{"compound": "Sc₄RhCo₃", "space_group": "P4/mmm", "method": "PBEsol+DMFT", "highest long-lived on-site d-electron moment in the paramagnetic (PM) phase [μB]": 0.218, "maximum equal-time d-shell moment [μB]": 1.419, "quasiparticle mass renormalisation": 1.463}
{"compound": "Nb₂WSi₃C₆", "space_group": "P3m1", "method": "r2SCAN meta-GGA", "calculated Eg [eV]": 0.0}
{"compound": "V₆Ga₂C", "space_group": "P4/mmm", "method": "BEEF-vdW", "calculated Eg [eV]": 0.0}
{"compound": "Ni₅BiIn₉", "space_group": "P31m", "method": "BEEF-vdW", "near-Fermi-level density of states (DOS, window half-width ≈ 0.4 eV) [states/eV per atom]": 0.447}